Task: estimate the r2SCAN+rVV10 result for K3Na3Bi7Te14 (space group P3m1).
Answer: computed electronic band gap 0.0 eV

Task: estimate the HSE06 result for AlCaBO4 (space group Pnma).
Answer: computed electronic band gap 6.9 eV

Task: estimate the HSE06 result for ZnEr2Se4 (space group R-3m) (remark: 4f levels left out).
Answer: computed electronic band gap 2.0 eV

Q: What does HSE06 give for GaInCu2O4 (space group P-3m1)?
A: The computed electronic band gap is 1.9 eV.